Calculated properties

According to r2SCAN, the recoil ejection of Si from the surface of HF-treated Si(111) (starting termination of one H per top Si, uptake of 1.7 HF per nm²) (kick along the outward normal to the Si atom and not to its ligands, which has 1 Si-Si, 2 Si-F and 1 Si-H bonds to the surface or its ligands and lies 0.65 Å below the highest atom, 1.15 nm² cell at 0 K) has a length of its Si-Si bond to the surface or its ligands (before the kick) of 2.33 Å, a mean length of its Si-F bonds to the surface or its ligands (before the kick) of 1.6 Å, a length of its Si-H bond to the surface or its ligands (before the kick) of 1.48 Å, a mean Bader charge of the F bonded to it (before the kick) of -0.85 e and a mean Bader charge of the H bonded to it (before the kick) of -0.62 e.